Q: What does rev-vdW-DF2 give for an ordered monolayer of the carboxylic acid C12H24O2 (R-COOH → RCOO* + ½ H2, R = undecyl) on bare (110)-oriented tungsten surface (packing density 3.54 molecules/nm², 1 per supercell) (remark: this kind of calculation missed its lab check; such changes were mostly too negative; a carboxylate has bent over, and binds through its carbon too)?
A: The work function shift ΔΦ on coating is -1.06 eV.

Q: What does BEEF-vdW on rev-vdW-DF2 geometries give for an ordered monolayer of the sulfonic acid C8H18O3S (R-SO3H → RSO3* + H*, R = octyl, H* on a surface anion) on clean (001) surface of monoclinic HfO2 (packing density 3.79 molecules/nm², 1 per supercell) (remark: this kind of calculation missed its lab check; such changes were mostly too negative)?
A: The ΔWF upon coating (vacuum-level offset, band bending not included) is -1.21 eV.

Q: What does BEEF-vdW on rev-vdW-DF2 geometries give for an ordered monolayer of the alkyne C10H18 (R-C≡CH → RCC* + ½ H2, R = octyl) on bare (111)-oriented copper surface (packing density 5.21 molecules/nm², 2 per supercell) (remark: this kind of calculation missed its lab check; such changes were mostly too negative)?
A: The work function shift ΔΦ on coating is -1.81 eV.

Task: estimate the rev-vdW-DF2 result for an ordered monolayer of the carboxylic acid C3H6O2 (R-COOH → RCOO* + H*, R = ethyl, H* on a surface anion) on adsorbate-free α-Al2O3(0001) (packing density 5.11 molecules/nm², 1 per supercell) (remark: this kind of calculation missed its lab check; such changes were mostly too negative).
Answer: ΔWF upon coating (vacuum-level offset, band bending not included) -0.61 eV